r2SCAN+D3(BJ)-ATM run on BiGaSb2S6 (space group R3m) finished: electron effective mass = 0.34 m0